Computed values

Compound & Symmetry & System & Method & Remark & Result \\
\hline
orthorhombic ordered Zn$_{0.5}$Cd$_{0.5}$Te$_{0.5}$Se$_{0.5}$ & Pmm2 & - & HSE06 & doubtful: it includes the strain energy of another functional's geometry & energy of mixing from Cd2TeSe and Zn2TeSe in the P-4m2 structure 11.65 meV/atom \\
monoclinic CoIr$_3$Si$_4$ & Pm & - & MACE-MPA-0 (machine-learned potential) & - & volume 13.8 Å³/atom \\
monoclinic ordered Sn$_{0.2}$Ge$_{0.8}$Se$_{0.2}$Te$_{0.8}$ & Cm & P-for-Te substitution (site 4 of 4), 1 out of 12 & r2SCAN+rVV10 & - & substitution energy 0.55 eV \\
monoclinic ordered Ga$_{0.2}$Al$_{0.8}$As & Cm & (010) surface, 6.0 Å slab & optB88-vdW & doubtful: it includes the strain energy of another functional's geometry & surface energy 0.90 J/m2 \\